Calculated properties

When CdZn4S2Se3 in R3m (+2.4% biaxial strain in the (0001) plane) is calculated with optPBE-vdW, the me* is 0.11 m_0.

We ran r²SCAN on SnS2 in R-3m and found that its me* is 0.50 m_0.

We ran rVV10 on Ga7AlS8 in P3m1, No. 156 (under biaxial strain of +2% in the (0001) plane) and found that its me* is 0.17 m_0.

When CdI2-type SiS2 in P-3m1 is calculated with LDA, the me* is 0.35 m_0.

When Na2BaSrB2O6 in Cm (+2% biaxial strain in the (100) plane, other dimensions held) is calculated with HSE06, the me* is 0.50 m_0.

When HgCd3Se2Te2 in P3m1, No. 156 is calculated with HSE06, the me* is 0.07 m_0.

When CS14 in R-3m (at 2 GPa) is calculated with r2SCAN+D3(BJ) (remark: doubtful), the me* is 0.51 m_0.

When Cd2Mg6S5Te3 in P3m1, No. 156 (under biaxial strain of -1% in the (0001) plane) is calculated with PBEsol, the me* is 0.21 m_0.

When SrCuSeF in P4/nmm (-1.5% biaxial strain in the (001) plane) is calculated with PBEsol, the me* is 0.24 m_0.

We ran PBEsol on SrTa2O6 in C2/m (+0.5% biaxial strain in the (100) plane) and found that its me* is 1.11 m_0.

We ran HSE06 on Li2LaSbTe3S in Pm, No. 6 (remark: doubtful) and found that its me* is 0.27 m_0.

We ran TASK on C8H12O4 in P-1, No. 2 (pressurized to 2 GPa) (remark: doubtful) and found that its me* is 3.94 m_0.

We ran MS2 on HfTeSe4 in C2/m, No. 12 and found that its me* is 0.14 m_0.

We ran r2SCAN+D3(BJ) on C6N6O3 in P2_1, No. 4 and found that its me* is 2.65 m_0.

We ran rVV10 on C22H12N2O2S in P-1, No. 2 (pressurized to 2 GPa) (remark: doubtful) and found that its me* is 4.10 m_0.

When BaSrScNbO6 in R3, No. 146 is calculated with HSE06, the me* is 0.66 m_0.

When CdSnZn2Te4 in I-4, No. 82 is calculated with LMBJ, the me* is 0.27 m_0.

We ran r2SCAN+rVV10 on Ge3PO4F3 in R3 and found that its me* is 1.09 m_0.

We ran rev-vdW-DF2 on SiS2-type BeCl2 and found that its me* is 0.64 m_0.

We ran rSCAN on monoclinic HfO2 in P21/c (+4.5% shear strain between [010] and [001]) and found that its me* is 1.51 m_0.

We ran r²SCAN on Li2GeF6 in R3 and found that its me* is 0.91 m_0.

We ran PBEsol on BaMn2F6 in P-31m, No. 162 and found that its me* is 0.53 m_0.

When Ag3NbSe2Te2 in Fmm2 is calculated with HSE06, the me* is 0.67 m_0.

When LiVTe2 in P6_3/mmc, No. 194 is calculated with PBEsol (remark: doubtful), the me* is 0.75 m_0.

We ran r2SCAN+rVV10 on AuTlI4 in C2/m, No. 12 and found that its me* is 0.39 m_0.

We ran GFN1-xTB (tight binding) on WSe2 in P-6m2, No. 187 (pressurized to 8 GPa) and found that its me* is 0.47 m_0.

We ran GAM on FeVAs2O8F2 in P-1, No. 2 (remark: doubtful) and found that its me* is 2.54 m_0.

When 2H-ScCuO2 (+1.5% axial strain in the [0001] direction) is calculated with PBEsol, the me* is 1.09 m_0.

When Si4H8N2S2 in C2/c, No. 15 (under biaxial strain of -3% in the (100) plane) is calculated with GLLB-SC, the me* is 1.90 m_0.

When POF in P21 (+3.6% uniaxial strain along [001]) is calculated with HSE06+D3 (remark: doubtful: the cell may not be fully relaxed), the me* is 1.39 m_0.

When K2Li3Br5 in C2/m, No. 12 is calculated with WC, the me* is 0.36 m_0.

We ran r2SCAN+D3(BJ) on C6H14N2Te10 in P-1, No. 2 and found that its me* is 0.51 m_0.